Computed values

PtCo2Al6 (P4/mmm, tetragonal), at 8 GPa / DFT (PBE) / unit-cell edge length a 4.104 Å / lattice parameter c 8.028 Å / calculated density 5.832 g/cm³ / avg. NN distance rNN 2.428 Å / min. Al–1NN distance 2.415 Å / maximum distance from Al to its first-shell neighbors 2.902 Å
ScGe2SbTe5 (P3m1, trigonal), +2% biaxial strain in the (0001) plane / rev-vdW-DF2 / unit-cell edge length a 4.300 Å / lattice parameter c 16.77 Å / calculated density 5.874 g/cm³ / avg. NN distance rNN 2.951 Å / min. Ge–1NN distance 2.928 Å / maximum distance from Ge to its first-shell neighbors 3.131 Å
AuAlTe2 (P3m1) / DFT (PBEsol) / unit-cell edge length a 4.428 Å / lattice parameter c 7.121 Å / calculated density 6.581 g/cm³ / avg. NN distance rNN 2.643 Å / min. Al–1NN distance 2.582 Å / maximum distance from Al to its first-shell neighbors 2.769 Å
SbTaCl8 (Cmmm, orthorhombic), at 1 GPa / PBE+D3(BJ) / unit-cell edge length a 7.185 Å / unit-cell parameter b 9.568 Å / lattice parameter c 7.445 Å / calculated density 3.805 g/cm³ / avg. NN distance rNN 2.385 Å / min. Ta–1NN distance 2.303 Å